According to PBE against the same structure, Bi2O3 (space group Iba2, no. 45) (compare: structure) has an energy in PBE above the lower structure in its try's report of 22 meV per atom. According to PBE against the same structure, TlBCl4 (space group P-1) (compare: structure) has an energy in PBE above the lower structure in its try's report of 38 meV per atom.